Simulation summary

Task: estimate the DFT-r2SCAN result for a Va_Cu (q = 0) center in tetragonal HfPdCu [P4/nmm, #129] (periodic cell with 24 atoms).
Answer: average outward relaxation of the first-neighbor shell around the defect 0.006 Å and largest atomic shift in the host crystal 0.255 Å

Task: estimate the DFT-r2SCAN result for an Ag_Sn (q = 0) center in cubic Ag7Sn [Fm-3m, #225] (periodic cell with 32 atoms).
Answer: average outward relaxation of the first-neighbor shell around the defect -0.032 Å and largest atomic shift in the host crystal 0.032 Å

Task: estimate the DFT-r2SCAN result for a neutral Ba vacancy (next to 5 Br and 1 Ge) in Ba4GeBr4 [C2/m] (27-atom cell).
Answer: average outward relaxation of the first-neighbor shell around the defect 0.296 Å and largest atomic shift in the host crystal 0.541 Å

Task: estimate the DFT-r2SCAN result for a Va_Si (q = 0) center in tetragonal magnesium silicide [P4/nmm, #129] (periodic cell with 24 atoms).
Answer: average outward relaxation of the first-neighbor shell around the defect 0.089 Å and largest atomic shift in the host crystal 0.229 Å

Task: estimate the DFT-r2SCAN result for a neutral Pd vacancy in PdCuAsO [P4/nmm] (32-atom cell).
Answer: average outward relaxation of the first-neighbor shell around the defect -0.329 Å and largest atomic shift in the host crystal 0.711 Å

Q: What does DFT-r2SCAN give for a Va_In (q = 0) center (site 5 of 5) in trigonal In5GaP4Sb2 [P3m1, #156] (periodic cell with 36 atoms)?
A: The average outward relaxation of the first-neighbor shell around the defect is -0.504 Å and the largest atomic shift in the host crystal is 0.625 Å.

Task: estimate the DFT-r2SCAN result for a Va_Sr (q = 0) center (next to 6 As, 3 Cu and 3 Fe) in trigonal Sr3Cu2Fe2As4 [P-3m1, #164] (periodic cell with 33 atoms).
Answer: average outward relaxation of the first-neighbor shell around the defect 0.005 Å and largest atomic shift in the host crystal 0.211 Å

Task: estimate the r2SCAN+rVV10 result for a neutral Ge vacancy in GeBrAt [P3m1] (27-atom cell).
Answer: average outward relaxation of the first-neighbor shell around the defect -0.032 Å and largest atomic shift in the host crystal 0.326 Å

Task: estimate the DFT-r2SCAN result for a Va_In (q = 0) center in tetragonal Sc2NiIn [P4/mmm, #123] (periodic cell with 32 atoms).
Answer: average outward relaxation of the first-neighbor shell around the defect -0.028 Å and largest atomic shift in the host crystal 0.036 Å

Q: What does DFT-r2SCAN give for a Va_Mn (q = 0) center in orthorhombic TaVMn [Imma, #74] (periodic cell with 36 atoms)?
A: The average outward relaxation of the first-neighbor shell around the defect is -0.088 Å and the largest atomic shift in the host crystal is 0.107 Å.

Q: What does DFT-r2SCAN give for a neutral Ti vacancy (3-fold site) in Ti2MoC2Si [P-6m2] (48-atom cell)?
A: The average outward relaxation of the first-neighbor shell around the defect is 0.057 Å and the largest atomic shift in the host crystal is 0.129 Å.

Task: estimate the DFT-r2SCAN result for a Va_W (q = 0) center (next to 3 Mo and 5 W) in monoclinic TaW4Mo [P21/m, #11] (periodic cell with 24 atoms).
Answer: average outward relaxation of the first-neighbor shell around the defect -0.018 Å and largest atomic shift in the host crystal 0.050 Å

Q: What does DFT-r2SCAN give for a neutral Ga-on-Mg antisite in MgPd2Ga [P4/mmm] (32-atom cell)?
A: The average outward relaxation of the first-neighbor shell around the defect is -0.026 Å and the largest atomic shift in the host crystal is 0.071 Å.

Task: estimate the DFT-r2SCAN result for a neutral Zn vacancy (site 5 of 8) in Zn8STe7 [R3m] (48-atom cell).
Answer: average outward relaxation of the first-neighbor shell around the defect -0.162 Å and largest atomic shift in the host crystal 0.167 Å

Task: estimate the DFT-r2SCAN result for a Va_S (q = 0) center (site 1 of 2) in orthorhombic Pb3SnS2Se2 [Pmm2, #25] (periodic cell with 32 atoms).
Answer: average outward relaxation of the first-neighbor shell around the defect -0.088 Å and largest atomic shift in the host crystal 0.351 Å

Task: estimate the DFT-r2SCAN result for a Va_As (q = 0) center (site 1 of 2) in monoclinic Al3P2As [Pm, #6] (periodic cell with 48 atoms).
Answer: average outward relaxation of the first-neighbor shell around the defect -0.220 Å and largest atomic shift in the host crystal 0.400 Å

Task: estimate the DFT-r2SCAN result for an In_Cu (q = 0) center in cubic TiPdCuIn [F-43m, #216] (periodic cell with 32 atoms).
Answer: average outward relaxation of the first-neighbor shell around the defect 0.106 Å and largest atomic shift in the host crystal 0.111 Å

Task: estimate the DFT-r2SCAN result for a Va_Cr (q = 0) center in cubic Cr2Ir [Fd-3m, #227] (periodic cell with 24 atoms).
Answer: average outward relaxation of the first-neighbor shell around the defect -0.116 Å and largest atomic shift in the host crystal 0.118 Å

Task: estimate the DFT-HSE06 result for a neutral vanadium antisite on the P site in triclinic VP2O7 [P1, #1] (periodic cell with 40 atoms).
Answer: average outward relaxation of the first-neighbor shell around the defect 0.164 Å and largest atomic shift in the host crystal 0.289 Å

Task: estimate the DFT-r2SCAN result for a Va_Te (q = 0) center (next to 4 Mg) in orthorhombic Mg2Cd3Se2Te3 [Imm2, #44] (periodic cell with 30 atoms).
Answer: average outward relaxation of the first-neighbor shell around the defect -0.367 Å and largest atomic shift in the host crystal 0.460 Å

Task: estimate the DFT-r2SCAN result for a Va_Au (q = 0) center in rhombohedral Mg4Au2Zn [R-3m, #166] (periodic cell with 28 atoms).
Answer: average outward relaxation of the first-neighbor shell around the defect 0.017 Å and largest atomic shift in the host crystal 0.125 Å

Q: What does DFT-r2SCAN give for a Ni_B (q = 0) center in hexagonal CaLaPt2Ni6B2 [P6/mmm, #191] (periodic cell with 36 atoms)?
A: The average outward relaxation of the first-neighbor shell around the defect is 0.211 Å and the largest atomic shift in the host crystal is 0.223 Å.

Q: What does DFT-r2SCAN give for a Cd_Te (q = 0) center (next to 4 Cd and 2 Sn) in tetragonal CdSn4Te5 [I4/mmm, #139] (periodic cell with 50 atoms)?
A: The average outward relaxation of the first-neighbor shell around the defect is 0.143 Å and the largest atomic shift in the host crystal is 0.236 Å.

Q: What does DFT-r2SCAN give for a Va_Sn (q = 0) center (next to 3 Si and 1 Sn) in monoclinic Sn2Ge2Si3 [Cm, #8] (periodic cell with 42 atoms) (remark: doubtful: a label or description may not fit the structure that was computed)?
A: The average outward relaxation of the first-neighbor shell around the defect is -0.773 Å.

Task: estimate the DFT-r2SCAN result for a Va_Pd (q = 0) center in monoclinic ScPdGa4 [P21/m, #11] (periodic cell with 24 atoms).
Answer: average outward relaxation of the first-neighbor shell around the defect -0.210 Å and largest atomic shift in the host crystal 0.308 Å

Task: estimate the DFT-r2SCAN result for a Va_Al (q = 0) center in orthorhombic AuCuAl [Ama2, #40] (periodic cell with 36 atoms).
Answer: average outward relaxation of the first-neighbor shell around the defect -0.035 Å and largest atomic shift in the host crystal 0.099 Å

Q: What does DFT-r2SCAN give for a neutral O vacancy (site 2 of 3) in MgY2ZrO6 [P21/c] (40-atom cell)?
A: The average outward relaxation of the first-neighbor shell around the defect is 0.024 Å and the largest atomic shift in the host crystal is 0.091 Å.

Q: What does DFT-r2SCAN give for a Ta_Nb (q = 0) center in monoclinic TaNbO5 [C2, #5] (periodic cell with 28 atoms)?
A: The average outward relaxation of the first-neighbor shell around the defect is -0.002 Å and the largest atomic shift in the host crystal is 0.033 Å.

Task: estimate the DFT-r2SCAN result for an Al_Si (q = 0) center in tetragonal LaAl3Si [I4mm, #107] (periodic cell with 25 atoms).
Answer: average outward relaxation of the first-neighbor shell around the defect 0.044 Å and largest atomic shift in the host crystal 0.050 Å

Task: estimate the DFT-r2SCAN result for a Va_Ca (q = 0) center in trigonal CaCuAs [P31m, #157] (periodic cell with 27 atoms).
Answer: average outward relaxation of the first-neighbor shell around the defect -0.056 Å and largest atomic shift in the host crystal 0.166 Å

Q: What does DFT-r2SCAN give for a Bi_Ti (q = 0) center (site 2 of 2) in hexagonal Ti4GeC2Bi [P-6m2, #187] (periodic cell with 32 atoms)?
A: The average outward relaxation of the first-neighbor shell around the defect is 0.146 Å and the largest atomic shift in the host crystal is 0.317 Å.

Q: What does DFT-r2SCAN give for a Va_Cd (q = 0) center (site 2 of 7) in rhombohedral Cd7Se2Te5 [R3m, #160] (periodic cell with 42 atoms)?
A: The average outward relaxation of the first-neighbor shell around the defect is -0.260 Å and the largest atomic shift in the host crystal is 0.293 Å.